Crystal & Space group & System & Functional & Remark & Result \\
\hline
Zn5NiTi2 & I4/mmm & - & r2SCAN+rVV10 & - & average DOS within approximately ±0.4 eV of the Fermi level 0.622 states/eV per atom \\
ordered Hf0.25Zr1.75Au2In & Amm2 & - & PBEsol & - & average DOS within approximately ±0.4 eV of the Fermi level 0.584 states/eV per atom; GH 61.95 GPa; E_VRH 162.2 GPa; maximum zone-centre phonon frequency ω_max of the modelled cell 213.0 cm^-1; formation energy referenced to the P42/mnm phases of Hf2Au2In and Zr2Au2In 0.097 meV atom⁻¹; Poisson's ratio (Voigt–Reuss–Hill average) 0.309 \\
Nb6Si5 & C2/c & neutral niobium vacancy (5-fold site), supercell size: 44 atoms & r²SCAN & - & mean radial displacement of the defect's first coordination shell (positive outward) -0.141 Å; max. displacement of host atoms 0.229 Å \\
LaBaTe2 & R-3m & phosphorus incorporated on the tellurium sublattice, 1 out of 14 & r2SCAN+SOC & - & ΔE_sub 0.35 eV \\
Ti2MgO4 & I4_1/amd & lead incorporated on the titanium sublattice, 1 out of 8 & optPBE-vdW & - & average DOS within approximately ±0.4 eV of the Fermi level 0.531 states/eV per atom; spin polarisation near the Fermi level 1.06 %; total spin magnetic moment of the cell 2.546 Bohr magnetons; highest spin magnetic moment among all atomic sites 0.507 Bohr magnetons \\
Al8CuCo5Ni2 & Amm2 & - & MACE-MPA-0 (machine-learned potential) & - & volume 11.9 Å3/atom \\
HgCd2SeTe2 & P3m1 & neutral cadmium vacancy (next to 4 Se), supercell size: 36 atoms & r2SCAN0 & doubtful: a hybrid seldom loses a moment, so this one has probably kept a false state from its start & computed max. energy gap near EF 1.069 eV; computed ε(lowest unoccupied) − ε(highest occupied) 0.000 eV; total spin magnetic moment of the cell 0.000 Bohr magnetons; highest spin magnetic moment among all atomic sites 0.095 Bohr magnetons \\
SnPb2STe2 & P-3m1 & nitrogen incorporated on the sulfur sublattice, 1 out of 4 & r²SCAN & - & ΔE_sub 3.43 eV \\
BaMgBiH & P4/nmm & (100) surface, 4.7 Å film & r2SCAN+D3(BJ) & - & surface energy per unit area 0.71 J m⁻² \\
Ga2CuV & P4/mmm & neutral gallium vacancy, supercell size: 32 atoms, reference: pure elements & r²SCAN & doubtful & defect formation enthalpy ΔHf 1.73 eV \\
SnTaS3Se & P3m1 & - & r2SCAN+rVV10 & - & average DOS within approximately ±0.4 eV of the Fermi level 0.285 states/eV per atom \\
TaLaBa2O6 & R-3 & selenium incorporated on the oxygen sublattice, 1 out of 18 & SevenNet-l3i5 (machine-learned potential) & - & ΔE_sub 3.39 eV \\
Sn4SrSe5 & C2/m & - & r²SCAN & - & cell parameter a 7.448 Å; lattice parameter b 21.56 Å; cell length c 4.302 Å \\
cubic strontium titanium oxide & Pm-3m & molybdenum incorporated on the titanium sublattice, 1 out of 8 & PBEsol+DMFT & - & long-time d-shell moment in the paramagnet (maximum over sites) 1.360 Bohr magnetons; maximum instantaneous local moment of a d shell 1.946 Bohr magnetons \\
RuCd2C6N6 & P-31m & Se substituting for N, 1 in 18 & GW (G0W0 from r2SCAN) & doubtful & computed max. energy gap near EF 1.934 eV \\
TiScP & P4/nmm & - & PET-OMAD-S (machine-learned potential) & - & GH 63.01 GPa; E_VRH 160.8 GPa; elastic stiffness coefficient c11 163.1 GPa; elastic stiffness coefficient c12 118.9 GPa; elastic stiffness coefficient c13 68.99 GPa; elastic stiffness coefficient c33 240.3 GPa \\
(010)-oriented ordered Sc0.6In0.2Ga0.2N surface & Imm2 & film 4.5 angstroms in thickness & HSE06 & - & surface energy per unit area 0.99 J m⁻² \\
HgZnTe2 & Pna21 & (100) surface, 7.7 Å film & HISS & - & computed min. direct gap 2.124 eV \\
GaY4TeSe2 & P2/m & - & vdW-DF3-opt2 & - & average DOS within approximately ±0.4 eV of the Fermi level 0.395 states/eV per atom \\
Pb8Sn2S5Se5 & P-1 & Ga substituting for Sn, 1 in 4 & GAM & doubtful: it includes the strain energy of another functional's geometry & ΔE_sub 0.55 eV \\
(10-10)-oriented AlHf6As2 surface & P-62m & film 6.3 angstroms in thickness & TM & - & workfunction 3.86 eV \\
Li2PtH6 (lithium hexahydridoplatinate(IV)) & Fm-3m & (111) facet, film 15.3 angstroms in thickness & HISS & - & computed energy band gap 4.65 eV \\
GaAlAs2 & P-3m1 & Zn substituting for Ga, 1 in 9 & optPBE-vdW & doubtful & average DOS within approximately ±0.4 eV of the Fermi level 0.392 states/eV per atom \\
Ti3SrBa2O9 & Cm & - & DD-RSH-CAM & - & computed max. energy gap near EF 4.476 eV; computed ε(lowest unoccupied) − ε(highest occupied) 4.476 eV \\